Y2O3(111) (bixbyite, clean surface), C atom (in CH3O; bonded to 3 H and O) of reacted MeOH (split into CH3O (on Y) and H (on O)), coverage 0.52 per nm²; HSE06 ΔSCF on r2SCAN+rVV10 geometries (remark: not checked against measurements; other products may be lower); core-level C 1s binding-energy shift (relative to C bonded to 3 H and O in gaseous MeOH): -1.20 eV
4H-SiC slab with SiO2-covered polar surfaces, C atom (bonded to 3 Si at 1.79 to 1.80 Å; 2.0 Å from the defect's centre; 5.9 Å into the 4H-SiC from the interface at the C face (000-1) of 4H-SiC) at a Si vacancy (charge -2; spin moment 2 μB; 3.8 Å into the 4H-SiC from the interface at the C face (000-1) of 4H-SiC) in a stack; PBEsol ΔSCF on HSE06 geometries (remark: atoms' shifts narrowly missed their lab check; one small model of the interface; the mean of any spin-split line); core-level C 1s binding-energy shift (relative to the mean line inside the 4H-SiC without the defect): -2.39 eV
pristine anatase TiO2(101), C atom (bonded to 3 H and Ga; one of 3 alike) of intact adsorbed GaMe3, coverage 0.86 per nm²; HSE06 ΔSCF on r2SCAN+rVV10 geometries (remark: not checked against measurements); core-level C 1s binding-energy shift (relative to C bonded to 3 H and Ga in gaseous GaMe3): -1.22 eV
SiO2(101) (α-cristobalite, single SiOH: 4.9 nm⁻²), C atom (in C4H11N2Sb; bonded to 3 H and N; C-N 1.45 Å) of the adsorbed product of the step O-Sb(NMe2)2* + H → O-Sb(NMe2)(NMeCH2)* + H2 (earlier: Sb(NMe2)3 binds at O-H and loses NMe2 as HNMe2), coverage 0.61 per nm²; HSE06 ΔSCF on r2SCAN+rVV10 geometries (remark: not checked against measurements; the product may have lower forms; less sure, as electrons probably drifted into a level that the hole pulls down); core-level C 1s binding-energy shift (relative to C bonded to 3 H and N in gaseous Sb(NMe2)3): 0.90 eV